compound, space group, system, theory, remark, result
CuAl2, "I4/mcm, no. 140", "F(i), most stable position, F coordination: 2 Al", DFT-r2SCAN, -, F Bader charge -1.02 e; volume of the F atom's Bader basin 10.7 Å³
α-cristobalite SiO2(101) surface with 4.9 single silanol groups per nm², -, "C atom (in C12H15Hf; bonded to H, 2 C and Hf; one of 8 alike) of the adsorbed product of the step O-Hf(MeCp)2(OMe)* → O-HfH(MeCp)2* + H2C=O (earlier: Hf(MeCp)2Me(OMe) binds at O-H and loses Me as CH4), θ = 0.61 nm⁻²", r2SCAN ΔSCF on r2SCAN+rVV10 geometries, "its lab check passed, but had no case like this; the product may have lower forms", "C 1s core-level binding energy (CLBE, from the surface's pre-adsorption vacuum level, aligned to one measured peak) 290.20 eV"
a free-standing (110) film of 4 cation layers cut from tetragonal (P42/nmc) ZrO2, -, "indexed on a 3.6 × 3.6 × 5.2 Å cell, in-plane lattice relaxed, with areas as cut, bare, held to its symmetry", PBEsol on r2SCAN+rVV10 geometries, not checked against measurements, parent bulk phase energy with the monoclinic (P21/c) bulk set to zero 78.7 meV per cation
"Ge(100)-p(2×2) (clean, buckled dimers)", -, "Si atom (in H8NSi3; bonded to 3 H and N; Si-N 1.72 Å) of reacted trisilylamine (split into H8NSi3 (on Ge) and H (on Ge)), θ = 0.78 nm⁻²", r2SCAN ΔSCF on r2SCAN+rVV10 geometries, not checked against measurements; other products may be lower, chemical shift of the silicon 2p3/2 binding energy relative to silicon bound to 3 H and N in SiH3(NSi2H6) vapour -0.97 eV; initial-state part of the Si 2p3/2 shift (relative to Si bonded to 3 H and N in gaseous SiH3(NSi2H6)) 1.21 eV; final-state (screening) part of the Si 2p3/2 shift (relative to Si bonded to 3 H and N in gaseous SiH3(NSi2H6)) -2.18 eV
Ir, "Fm-3m, no. 225", "free-standing 1.35 nm thick (100) film, thickness 7 ML, temperature 300 K, current direction [011]", PBEsol on rescaled r2SCAN geometries, not checked against measurements, width-normalised ballistic conductance for a chemical potential shift of -0.2 eV 31.3 G₀/nm; width-normalised ballistic conductance for a chemical potential shift of -0.1 eV 30.4 G₀/nm; width-normalised ballistic conductance for a chemical potential shift of +0.1 eV 29.9 G₀/nm; width-normalised ballistic conductance for a chemical potential shift of +0.2 eV 30.7 G₀/nm
"stack of α-In2Se3 (fourfold side down), α-In2Se3 (fourfold side down) and α-In2Se3 (fourfold side up) (bottom to top) in AbBcA CaAbC BaCcB stacking", -, "stacking written from the bottom layer up, anion sites capitalized", r2SCAN+rVV10, "not checked against measurements; rough, as the gap is nearly or fully closed", separation of the closest atomic planes of layers 1 and 2 (numbered bottom to top) 3.139 Å; separation of the closest atomic planes of layers 2 and 3 (numbered bottom to top) 3.061 Å
the gas-phase reaction SiCl4 + H2S → SiCl3(SH) + HCl, -, -, transition-state theory on PBE0-D3(BJ), not checked against measurements; the barrier from the reactants' complex may be much higher, log10 of the rate per molecule in s⁻¹ at a co-reactant partial pressure of 100 Pa and 200 °C -12.3; log10 of the rate per molecule in s⁻¹ at a co-reactant partial pressure of 100 Pa and 300 °C -9.6; log10 of the rate per molecule in s⁻¹ at a co-reactant partial pressure of 100 Pa and 400 °C -7.7
the gas-phase reaction W(SiMe3)F5 → WF5 + SiMe3, -, -, r2SCAN-D4//PBE0-D3(BJ), not checked against measurements, enthalpy of bond dissociation at 298 K 196.3 kJ/mol